First-principles data

Calculations on a Ru-on-Ga substitution in wurtzite GaN (P63mc) (charge 0, spin 1/2, about Cs symmetry, nucleus: Ga with 4 N at 1.91 to 1.95 Å, 3.25 Å from the atom with the most spin, mean of 2 alike) with HSE06 yield a C_Q(⁶⁹Ga) of -5.00 MHz, an EFG asymmetry parameter η of 0.43, a N↑ − N↓ in the atom's Voronoi cell of 0.013 electrons, a s contribution to the site's PAW-sphere spin magnetisation of 0.001 electrons, a p-projected spin magnetization within the atom's PAW sphere of 0.002 electrons and a d-orbital spin population in the atom's PAW sphere of 0.005 electrons.
Calculations on a Fe-on-Ga substitution in β-Ga2O3 (C2/m) (charge -1, spin 2, on the Ga site with 6 O at a mean 2.00 Å, about Cs symmetry, nucleus: Ga with 6 O at 1.95 to 2.10 Å, 3.11 Å from the atom with the most spin, mean of 2 alike) with PBEsol on HSE06 geometries yield a C_Q(⁶⁹Ga) of 12.8 MHz and a N↑ − N↓ in the atom's Voronoi cell of 0.001 electrons.